Simulation summary

- tetragonal VAu in P4/nmm, at a pressure of 16 GPa: r²SCAN-L V/N 15 Å³/atom
- orthorhombic SrTi₂N₃ in Immm: TM V/N 13 Å³/atom
- Ga6PSb5 in P3m1: PBEsol V/N 27 Å³/atom
- L12 PtCu₃, +2.4% equibiaxial strain in (001): SevenNet-0 (machine-learned potential) V/N 13 Å³/atom